{"formula": "Pd₃Bi", "sg": "Pmma", "case": "(100)-oriented surface, 7.0 Å thick layer", "xc": "HSE12", "theoretical band gap [eV]": 0.00}
{"formula": "Zr3SiO", "sg": "Cmcm", "case": "(100) surface, 7.0 Å film", "xc": "HSE06 hybrid DFT", "theoretical band gap [eV]": 0.00}
{"formula": "Ni4Co8PdPt3", "sg": "P3m1", "xc": "HSE06 hybrid DFT", "theoretical band gap [eV]": 0.00}
{"formula": "TaFeTe₂", "sg": "P3m1", "case": "2D sheet, N = 3 layers", "xc": "optB86b-vdW", "theoretical band gap [eV]": 0.00}
{"formula": "Y₄BS₃", "sg": "Cmmm", "xc": "HSEsol", "theoretical band gap [eV]": 0.00}
{"formula": "ferrous niobate (FeNb₂O₆)", "sg": "C2/m", "xc": "HISS", "theoretical band gap [eV]": 4.20, "measured": "FeNb2O6 (columbite, Pbcn): optical gap 2.08 eV (Fe2+ to Nb5+ charge-transfer transition)"}
{"formula": "ferberite (iron(II) tungstate)", "case": "(001)-oriented surface, 9.8 Å thick layer", "xc": "r2SCAN meta-GGA", "theoretical band gap [eV]": 0.38}
{"formula": "TaWMo₂", "sg": "P4/mmm", "xc": "DFT-LDA", "theoretical band gap [eV]": 0.00}
{"formula": "Sr₄PbSe₅", "sg": "I4/m", "case": "(100)-oriented surface, 4.9 Å thick layer", "xc": "GW (G0W0 from PBEsol)", "theoretical band gap [eV]": 2.17}
{"formula": "ordered In₀.₂₅Ga₀.₅Al₀.₂₅P₀.₅As₀.₅", "sg": "Fmm2", "xc": "r2SCANh", "theoretical band gap [eV]": 1.92}
{"formula": "Ti3In", "case": "(10-10) film, about 10 Å thick", "xc": "DFT (PBEsol)", "theoretical band gap [eV]": 0.00}
{"formula": "NaICl₂", "sg": "P6₃/mmc", "case": "(101̄0)-oriented surface, 3.8 Å thick layer", "xc": "HSE06 hybrid DFT", "theoretical band gap [eV]": 3.15}
{"formula": "NiAs-type barium monoxide", "sg": "P6₃/mmc", "case": "(101̄0)-oriented surface, 13.0 Å thick layer", "xc": "DFT (PBEsol)", "theoretical band gap [eV]": 1.09, "measured": "bulk BaO (phase not stated): band gap 3.8 eV (123 to 303 K)"}
{"formula": "Fe₂PtPdNi₂", "sg": "P4/mmm", "case": "(110)-oriented surface, 3.7 Å thick layer", "xc": "HISS", "theoretical band gap [eV]": 0.00}
{"formula": "ordered FeSbSe₀.₇₅S₀.₂₅", "sg": "P1", "xc": "DFT (PBEsol)", "theoretical band gap [eV]": 0.50}
{"formula": "lithia (Li₂O)", "case": "film with its surfaces parallel to the (311) planes, with a thickness of about 14 Å", "xc": "HSEsol", "theoretical band gap [eV]": 3.97}
{"formula": "TaNb₂Mo₅C₈", "sg": "Pm", "xc": "HISS", "theoretical band gap [eV]": 0.00}
{"formula": "RhNi₃", "case": "film with its surfaces parallel to the (100) planes, t_film ≈ 8 Å, surface ∥ parent {0001}_hex, Pd replacing the outermost Ni", "xc": "DFT (PBEsol)", "theoretical band gap [eV]": 0.00}
{"formula": "BaSr5Ti4O14", "sg": "Cmmm", "xc": "HSE06 hybrid DFT", "theoretical band gap [eV]": 3.42}
{"formula": "V₇Ru", "sg": "I4/mmm", "case": "(100)-oriented surface, 4.2 Å thick layer", "xc": "HSE12", "theoretical band gap [eV]": 0.00}
{"formula": "ordered In₀.₂Ga₀.₈Sb", "sg": "Imm2", "xc": "HLE16", "theoretical band gap [eV]": 0.00}
{"formula": "cubic CaZrF6", "sg": "Fm-3m", "case": "(001) surface, 4.3 Å film", "xc": "DFT (PBEsol)", "theoretical band gap [eV]": 6.14}
{"formula": "Ba4ZnCdAs2Sb2", "sg": "Cm", "xc": "DFT (PBEsol)", "theoretical band gap [eV]": 0.15}
{"formula": "CaPtPdGa₂", "sg": "P4/nmm", "case": "(100)-oriented surface, 4.1 Å thick layer", "xc": "HISS", "theoretical band gap [eV]": 0.00}
{"formula": "Mg₃Y₃CuZn₂", "sg": "P6̄2m", "case": "(101̄0)-oriented surface, 19.2 Å thick layer", "xc": "r2SCAN-L", "theoretical band gap [eV]": 0.00}
{"formula": "La₃NiSn", "sg": "P6₃/mmc", "case": "(101̄0)-oriented surface, 19.2 Å thick layer", "xc": "DFT-LDA", "theoretical band gap [eV]": 0.00}
{"formula": "Ta₂WMn", "sg": "Pmma", "case": "(001)-oriented surface, 8.8 Å thick layer", "xc": "r2SCAN meta-GGA", "theoretical band gap [eV]": 0.00}
{"formula": "YInGaN3", "sg": "P21", "case": "(001) surface, 10.6 Å film", "xc": "HSE06 hybrid DFT", "theoretical band gap [eV]": 2.22}
{"formula": "AuTlS₂", "sg": "P4/mbm", "case": "(100)-oriented surface, 3.7 Å thick layer", "xc": "r2SCAN+SOC", "theoretical band gap [eV]": 0.54}
{"formula": "ordered Mg₀.₄Cd₀.₆O", "sg": "Imm2", "xc": "HSEsol", "theoretical band gap [eV]": 1.97}
{"formula": "Fe₃CoN₄", "sg": "P4̄3m", "xc": "HSE06 hybrid DFT", "theoretical band gap [eV]": 0.00}
{"formula": "Sc₂SiS", "sg": "R3̄m", "case": "(112̄0)-oriented surface, 9.2 Å thick layer", "xc": "HSE06 hybrid DFT", "theoretical band gap [eV]": 0.00}